Q: What does r²SCAN give for a freestanding nanowire (growth direction [111], diameter 0.75 nm) of elemental tantalum (Ta) (space group Im-3m) (7 atoms per period)?
A: The share of the bulk's bonds lost in the ideal cut (bonds of up to 3.44 Å) is 37 % and the share of undercoordinated atoms in the ideal cut is 86 %.